Simulation summary

compound & case & theory & remark & energy change from the stoichiometric interface, relative to H$_{2}$ at 0 K, uncorrected [eV per H added] \\
\hline
a shorted capacitor of polar (Pca21) Hf0.5Zr0.5O2 (001) between RuAl(110) electrodes & 8 cation planes thick, ordered alloy, CsCl-type RuAl strained to fit the film, abrupt single-domain model, polarization counted from cubic fluorite, with 1/2 H added for each outermost cation at its top interface, polarized away from the top interface & PBEsol with a finer k-mesh on r2SCAN+rVV10 geometries & not checked against measurements; includes any change in the interface's reconstruction & -0.71 \\